[r2SCAN+rVV10] polar Pca2₁ HfO₂ with cation-site fractions of 3.12% Sr and 6.25% Nb, stress-free, one Hf₂₉Nb₂SrO₆₄ SQS, monodomain, 1 = long axis, 3 = polarization direction with fluorite as the nonpolar reference: clamped-ion piezoelectric coefficient e33 = 0.62 C/m2, ion-relaxation contribution to e33 = -2.04 C/m2, C33 at fixed internal atomic coordinates = 446 GPa
[r2SCAN+rVV10] Cd-doped wurtzite ZnS with Cd on 8.33% of cation sites, 0 GPa, Zn₄₄Cd₄S₄₈ quasirandom supercell, single configuration, one polar domain: clamped-ion piezoelectric coefficient e33 = -0.72 C/m2, ion-relaxation contribution to e33 = 0.96 C/m2, C33 at fixed internal atomic coordinates = 182 GPa